Formula & Symmetry & Case & Theory & Remark & Result \\
\hline
Pb2ZrTiO6 & R3m & Pd on Pb's site, on the 3a site with 9 O neighbours at a mean 2.77 Å & r²SCAN with HSE06 band edges + a polaron self-interaction correction & a lower state may be missing; less sure for a partly filled d or f shell; the host's gap is unsure & (+1/0) level relative to the valence band maximum 0.79 eV; (+1/0) level's depth below the conduction band minimum 3.09 eV \\
Co atom dissolved interstitially in amorphous Si$_4$O$_5$N$_2$ & - & average of the lowest-energy sites of the cells & DD-PBE0 on r²SCAN geometries & not checked against measurements; a learned potential made the glass; charge or spin leaves the guest in some cells; an electronic state is unsure & (+1/0) level relative to the valence band maximum 4.23 eV; (0/−1) level relative to the valence band maximum 5.07 eV \\
diamond (carbon) & - & $\mathrm{Sn_{C}}$-$\mathrm{O_{C}}$ complex, ground-state structure at each charge state q & r2SCAN & - & (0/−1) level relative to the valence band maximum 2.80 eV; dε(0/-1)/dP, referenced to the VBM 9 meV/GPa; pressure coefficient of the (0/-1) transition level relative to the conduction band, as depth below the CBM -4 meV/GPa \\
HZO (HfZrO$_4$) & No. 7 & $\mathrm{V_{O}}$-$\mathrm{Mg_{Hf}}$ complex, at an O site coordinated by 2 Hf and 1 Zr (mean distance 2.11 Å), magnetic moment 1 μB in charge state -1 and 0 μB in charge state -2, metastable configuration in charge state -2 & HSE06 & - & (−1/−2) level relative to the valence band maximum 4.79 eV; (−1/−2) level's depth below the conduction band minimum 0.83 eV \\
molybdite (molybdenum trioxide) & - & $\mathrm{Ar_{i}}$ & HSE06 & a lower state may be missing; the carriers may be the host's own; a less sure level; a charge may not be stable; the host's gap is unsure; this method missed its lab check & (0/−1) level relative to the valence band maximum 3.17 eV; (0/−1) level's depth below the conduction band minimum 0.35 eV \\
monoclinic gallium oxide & - & $\mathrm{Mg_{Ga}}$-$\mathrm{Be_{Ga}}$ complex, ground-state structure at each charge state q & HSE06 & the pair may not be bound; not checked against measurements & (−1/−2) level relative to the valence band maximum 1.62 eV; dε(-1/-2)/dP, referenced to the VBM 0 meV/GPa; pressure coefficient of the (-1/-2) transition level relative to the conduction band, as depth below the CBM 47 meV/GPa \\
cubic MgZn$_3$Se$_4$ & No. 215 & $\mathrm{Bi_{Zn}}$, alloy with ordered site occupancies & HSE06 & spin-orbit coupling matters here, and is left out; a lower state may be missing; a charge may not be stable; the host's gap may be too narrow & (0/−1) level relative to the valence band maximum 2.60 eV; (0/−1) level's depth below the conduction band minimum 0.04 eV \\
hexagonal La2O3 & P-3m1 & N on O's site, net spin 1 μB at charge +2 and 0 μB at charge +1 & HSE06 & one charge is never the lowest (negative U) & (+2/+1) level relative to the valence band maximum 2.06 eV; (+2/+1) level's depth below the conduction band minimum 3.18 eV \\